Computed values

## gaseous MoCpCl(CO)⁺, doublet, cation of: carbonylchloro(cyclopentadienyl)molybdenum
ωB97X-D3(BJ) results
remark: a ground state's spin is unsure
Hirshfeld spin population on the Cl atom: 0.02
Hirshfeld spin population on the carbonyl ligand: 0.00

## gaseous MoO2MeCl⁺, doublet, rearranged, cation of: chloro(methyl)dioxomolybdenum
ωB97X-D3(BJ) results
Hirshfeld spin population on the Cl atom: 0.03

## gaseous CClBr2I⁺, doublet, rearranged, cation of: dibromochloroiodomethane
ωB97X-D3(BJ) results
remark: the ion is at best metastable
Hirshfeld spin population on the Cl atom: 0.00
lowest Hirshfeld spin population on one Br atom: 0.00
highest Hirshfeld spin population on one Br atom: 0.34
Hirshfeld spin population on the I atom: 0.64

## gaseous SiH2ClBr⁻, doublet, anion of: bromochlorosilane
ωB97X-D3(BJ) results
Hirshfeld spin population on the Cl atom: 0.15
Hirshfeld spin population on the Br atom: 0.18